Simulation summary

At the PBEsol level, LiCaBi (F-43m) shows a reciprocal of the direction-averaged inverse hole effective mass of 1.096 mₑ, a Hill shear modulus of 13.52 GPa, a Young's modulus (Voigt–Reuss–Hill average) of 35.13 GPa, an elastic modulus C11 of 50.47 GPa and an elastic modulus C12 of 18.61 GPa.
According to RPBE, pyrochlore-type La2Zr2O7 (+4.5% [001] uniaxial strain) has an effective mass of electrons of 1.04 mₑ.